Calculated properties

At the PBEsol level, arsenic on the selenium site (AsSe) (site 4 of 8) in Zn3HgCd4Se8 in P3m1, trigonal (sublattice concentration 1/24) shows a substitution energy of 1.96 eV.
At the PBEsol level, antimony on the selenium site (SbSe) in CaSeO3 in P21/c, monoclinic (sublattice concentration 1/8) (remark: doubtful: two programs disagree under PBEsol) shows a substitution energy of 0.56 eV.
According to PBEsol, titanium on the gadolinium site (TiGd) in NbGdO4 in C2/c, monoclinic (sublattice concentration 1/4) has a substitution energy of 3.48 eV.
According to PET-OMat-S (machine-learned potential), Eu substituting for Ba in BaFeNiP2 in Imm2 (1 in 6) has a substitution energy of 0.07 eV.